Crystal & Case & Method & Remark & log10(k/s⁻¹) from the adsorbed state at 250 °C \\
\hline
amorphous HfO2 with 6.7 OH per nm² & reaction [C5H7O2]* + HfCpCl3 → Cl* + [C5H7O2]Hf(C5H5)Cl2* (HfCpCl3 = trichloro(cyclopentadienyl)hafnium) at a full inhibitor layer of acetylacetone (enol) (bound by Hacac + OH* → C5H7O2* + H2O; 3.3 per nm²), less one molecule per cell,, 1.19 nm² cell, gas at 10 Pa & transition-state theory on ωB97M-V//r2SCAN+rVV10 & not checked against measurements; a higher saddle may lie on the way; an unconfirmed saddle; one patch of a glass that a learned potential made; with estimated vibrations & 3.9 \\